Q: What does rev-vdW-DF2 give for a neutral Al-on-Cu antisite (site 2 of 3) in PtCu3Al6 (space group P3m1) (30-atom cell)?
A: The electronic density of states near the Fermi level (within about 0.4 eV) is 0.267 states/eV per atom.

Q: What does r²SCAN+D3(BJ)-ATM give for chlorine on the selenium site (Cl_Se) (site 2 of 4) in Pt5S2Se8 (space group #164) (1 in every 32 substituted) (remark: doubtful: it relaxed to a cell whose proportions differ from the given one's by over 8%)?
A: The electronic density of states near the Fermi level (within about 0.4 eV) is 0.151 states/eV per atom.

Task: estimate the r2SCAN meta-GGA result for a neutral missing tin atom (V_Sn) (8-fold site) in Ni-Sn compound Ni7Sn4 (space group #187) (33-site supercell).
Answer: electronic density of states near the Fermi level (within about 0.4 eV) 0.624 states/eV per atom

Task: estimate the GGA-PBE result for lead on the aluminum site (Pb_Al) in W2AlGaB2 (tungsten aluminum gallium boride) (space group #5) (1 in every 5 substituted).
Answer: electronic density of states near the Fermi level (within about 0.4 eV) 0.243 states/eV per atom

Task: estimate the DFT-LDA result for Zr6CoAlSb (zirconium cobalt aluminum antimonide) (space group #189).
Answer: electronic density of states near the Fermi level (within about 0.4 eV) 0.939 states/eV per atom

Task: estimate the GGA-PBEsol result for a neutral missing manganese atom (Va_Mn) in CsCl-type VMn (32-site supercell) (remark: doubtful: the average over energy may be far from the value at the Fermi level itself, and can even change the other way).
Answer: electronic density of states near the Fermi level (within about 0.4 eV) 0.524 states/eV per atom

Task: estimate the GGA-PBE result for a neutral missing niobium atom (V_Nb) in TaNb2N3 (tantalum niobium nitride) (space group #187) (24-site supercell).
Answer: electronic density of states near the Fermi level (within about 0.4 eV) 0.306 states/eV per atom

Q: What does DFT-LDA give for a neutral missing rhenium atom (V_Re) in WReO6 (tungsten rhenium oxide) (space group #123) (32-site supercell) (remark: doubtful)?
A: The electronic density of states near the Fermi level (within about 0.4 eV) is 0.443 states/eV per atom.

Q: What does GGA-PBEsol give for silicon on the aluminum site (Si_Al) in CsCl-type RuAl (1 in every 16 substituted)?
A: The electronic density of states near the Fermi level (within about 0.4 eV) is 0.725 states/eV per atom.

Task: estimate the GGA-PBE result for a neutral missing carbon atom (V_C) (site 6 of 6) in TaSiC2 (space group #156) (36-site supercell).
Answer: electronic density of states near the Fermi level (within about 0.4 eV) 0.343 states/eV per atom

Task: estimate the r2SCAN meta-GGA result for Nb2CN (space group Pnnm).
Answer: electronic density of states near the Fermi level (within about 0.4 eV) 0.404 states/eV per atom

Task: estimate the PBE+D3(BJ) result for a neutral antimony self-interstitial (Sb_i) in InSbTe3 (space group #160) (35-site supercell).
Answer: electronic density of states near the Fermi level (within about 0.4 eV) 0.329 states/eV per atom

Q: What does GGA-PBEsol give for a neutral Zr vacancy in ZrTiN2 (space group P4/mmm) (under +1.5% of biaxial strain in the (001) plane, 32-atom cell)?
A: The electronic density of states near the Fermi level (within about 0.4 eV) is 0.390 states/eV per atom.

Q: What does r²SCAN+D3(BJ)-ATM give for HfZr3Nb2N6 (hafnium zirconium niobium nitride) (space group #187)?
A: The electronic density of states near the Fermi level (within about 0.4 eV) is 0.341 states/eV per atom.

Q: What does DFT-LDA give for phosphorus on the nitrogen site (P_N) (next to 1 Ti and 5 Zr) in Zr3TiN4 (zirconium titanium nitride) (space group #123) (1 in every 16 substituted)?
A: The electronic density of states near the Fermi level (within about 0.4 eV) is 0.395 states/eV per atom.

Task: estimate the r2SCAN meta-GGA result for phosphorus on the boron site (P_B) in Mo3B2 (molybdenum boride) (space group #127) (1 in every 12 substituted).
Answer: electronic density of states near the Fermi level (within about 0.4 eV) 0.524 states/eV per atom

Q: What does GGA-PBE give for gallium on the tin site (Ga_Sn) in SnC (tin carbide) (space group #225) (1 in every 16 substituted) (remark: doubtful)?
A: The electronic density of states near the Fermi level (within about 0.4 eV) is 0.393 states/eV per atom.

Task: estimate the GGA-PBEsol result for NbWSi4 (space group Cmmm).
Answer: electronic density of states near the Fermi level (within about 0.4 eV) 0.266 states/eV per atom

Task: estimate the GGA-PBE result for IrAl (space group R-3m) (remark: doubtful).
Answer: electronic density of states near the Fermi level (within about 0.4 eV) 0.268 states/eV per atom

Q: What does r2SCAN meta-GGA give for Ba substituting for Cs in CsMn2P2 (space group I4/mmm) (1 in 5)?
A: The electronic density of states near the Fermi level (within about 0.4 eV) is 0.547 states/eV per atom, the spin polarization near the Fermi level is -39.60 %, the total spin moment per cell is 19.97 Bohr magnetons and the maximum spin magnetic moment on a single atom is 2.141 Bohr magnetons.

Task: estimate the GGA-PBE result for manganese on the nickel site (Mn_Ni) in NiSi2 (nickel silicide) (space group #225) (1 in every 8 substituted).
Answer: electronic density of states near the Fermi level (within about 0.4 eV) 0.267 states/eV per atom

Task: estimate the PBE+D3(BJ) result for NbW3Se4Te4 (space group Pm) (remark: doubtful).
Answer: electronic density of states near the Fermi level (within about 0.4 eV) 0.315 states/eV per atom

Task: estimate the r2SCAN meta-GGA result for a neutral O interstitial in alpha-Sn (space group Fd-3m) (32-atom cell).
Answer: electronic density of states near the Fermi level (within about 0.4 eV) 0.052 states/eV per atom

Task: estimate the GGA-PBE result for the Hf-Zr compound HfZr (space group #166).
Answer: electronic density of states near the Fermi level (within about 0.4 eV) 1.371 states/eV per atom

Task: estimate the vdW-DF-cx result for PtSeTe (space group #156) (remark: doubtful).
Answer: electronic density of states near the Fermi level (within about 0.4 eV) 0.320 states/eV per atom

Task: estimate the PBE+D3(BJ) result for a neutral S vacancy (site 2 of 5) in W2V2S5Te3 (space group Cm) (24-atom cell).
Answer: electronic density of states near the Fermi level (within about 0.4 eV) 0.518 states/eV per atom, spin polarization near the Fermi level -2.92 %, total spin moment per cell 1.504 Bohr magnetons and maximum spin magnetic moment on a single atom 0.424 Bohr magnetons

Task: estimate the GGA-PBEsol result for the Mn-Fe-Co-Ni compound Mn2Fe4CoNi (space group #99).
Answer: electronic density of states near the Fermi level (within about 0.4 eV) 1.115 states/eV per atom, spin polarization near the Fermi level 10.05 %, maximum spin magnetic moment on a single atom 2.552 Bohr magnetons and energy of mixing ΔE_mix (reference states: MnFe2Co and MnFe2Ni, both in space group P4mm) 3.716 meV per atom

Task: estimate the PBE+D3(BJ) result for a neutral tin-on-tellurium antisite (Sn_Te) in Sn2S2SeTe (space group #156) (-0.75% biaxial strain in the (0001) plane of the ordered structure, 24-atom supercell).
Answer: electronic density of states near the Fermi level (within about 0.4 eV) 0.330 states/eV per atom

Task: estimate the GGA-PBE result for the Ti-Nb-Co compound TiNbCo4 (space group #216).
Answer: electronic density of states near the Fermi level (within about 0.4 eV) 1.524 states/eV per atom, spin polarization near the Fermi level -12.44 % and maximum spin magnetic moment on a single atom 0.469 Bohr magnetons

Task: estimate the PBE+D3(BJ) result for arsenic on the selenium site (As_Se) (next to 3 Mo) in NbMoS2Se2 (space group #156) (1 in every 8 substituted) (remark: doubtful).
Answer: electronic density of states near the Fermi level (within about 0.4 eV) 0.511 states/eV per atom

Q: What does DFT-LDA give for a neutral missing molybdenum atom (V_Mo) (site 2 of 2) in MoSiC2 (space group #156) (32-site supercell)?
A: The electronic density of states near the Fermi level (within about 0.4 eV) is 0.429 states/eV per atom.

Q: What does GGA-PBEsol give for the Lu-Pd-In compound Lu2Pd2In (space group #127)?
A: The electronic density of states near the Fermi level (within about 0.4 eV) is 0.572 states/eV per atom.